* YScO3/K0.5Na0.5TaO3, strained to K0.5Na0.5TaO3 (001): a dielectric-dependent hybrid with spin–orbit coupling hole barrier from YScO3 into K0.5Na0.5TaO3 0.134 eV, computed Eg(YScO3) 6.735 eV, computed Eg(K0.5Na0.5TaO3) 3.946 eV
* F-43m GaSb(110) on P-4m2 InGaSb2(100) [zincblende (110)]: r2SCAN+rVV10 with HSE06 band edges (remark: not checked against measurements) hole barrier from GaSb into InGaSb2 -0.08 eV, electron barrier from InGaSb2 into GaSb 0.42 eV
* HfMo2/InAlAs2(110): r2SCAN with HSE06 band edges (remark: this method failed its lab check) electron injection barrier 0.55 eV, hole injection barrier 0.81 eV
* NaMgAs(001)/Ca2ZnN2(001): r2SCAN+rVV10 with HSE06 band edges hole barrier from NaMgAs into Ca2ZnN2 -0.56 eV, electron barrier from Ca2ZnN2 into NaMgAs -0.41 eV
* PrOI(001)/Cu3TaSe4(100): r2SCAN+rVV10 with HSE06 band edges (remark: 4f levels left out) hole barrier from PrOI into Cu3TaSe4 -1.73 eV, electron barrier from Cu3TaSe4 into PrOI 0.20 eV
* crystalline MoTiN2 on a HfO2 substrate, with 4.5 interfacial O atoms per nm²: DFT (r2SCAN) (remark: a learned potential made the glass) work function of the separated electrode 6.145 eV
* NbCr2 on InP(001): DFT (r2SCAN) interfacial energy γ 0.14 J m-2
* Se_Si at the MoSi2(110)/Si(001) interface, 1.12×10¹⁴ cm⁻²: DFT (r2SCAN) (remark: an idealized interface; this method failed its lab check) electron injection barrier at the contact 0.26 eV, barrier height for hole injection from the contact 0.52 eV
* Bi2Se3O10(110)/LaOS(110): r2SCAN+rVV10 with HSE06 band edges hole barrier from Bi2Se3O10 into LaOS -3.30 eV
* the interface of InAs on GaSb(001): hybrid DFT (HSE06) hole barrier from InAs into GaSb -0.42 eV, electron barrier from GaSb into InAs -0.87 eV
* Nb(110)/BaNiO3(11-20) interface: r2SCAN+rVV10 shortest film–substrate distance 2.04 Å, interface dipole barrier 0.37 eV
* HfSe3(101)/Pr2O2Te(101) interface: r2SCAN+rVV10 work of separation 0.57 J m-2, shortest film–substrate distance 3.03 Å, interface dipole barrier 2.04 eV
* Pnma Ca2Si(001) on P42/nmc HfO2(001): r2SCAN+rVV10 work of separation 1.31 J m-2, shortest film–substrate distance 2.33 Å
* Zr3GeO8(001)/monoclinic BiVO4(010): r2SCAN+rVV10 with HSE06 band edges hole barrier from Zr3GeO8 into BiVO4 -0.91 eV, electron barrier from BiVO4 into Zr3GeO8 1.67 eV
* Ti2Pd on β-Ga2O3(001): DFT (r2SCAN) interfacial energy γ -2.97 J m-2
* Cr(100) contact to CuInTe2(001): r2SCAN+rVV10 with HSE06 band edges (remark: this method failed a lab check: a barrier's change between two metals on one substrate) electron injection barrier 0.65 eV, hole injection barrier 0.18 eV